Computed values

| crystal | space group | system | method | result |
|---|---|---|---|---|
| SiC | P6$_3$/mmc | - | GFN1-xTB (tight binding) | elastic constant C$_{44}$ 93.97 GPa |
| Ca2H3NO6 | P-62m | - | r2SCAN+D3(BJ)-ATM | min. optical phonon freq. at Γ (imag. as negative) 88.05 cm⁻¹; average high-frequency dielectric constant 2.846; static refractive index n(0) averaged over directions 1.687; signed birefringence (n$_ε$ − n$_ω$) -0.106 |
| antiperovskite Ca$_3$SnO | Pm-3m | strained +3.6% in shear between [001] and [110] | SevenNet-l3i5 (machine-learned potential) | E$_{strain}$ 3.284 meV atom⁻¹; shear stress 1.284 GPa |
| ordered Ta$_{0.5}$Nb$_{0.5}$Ge | R-3m | - | DFT-PBE | atomic volume 18.2 Å³ per atom |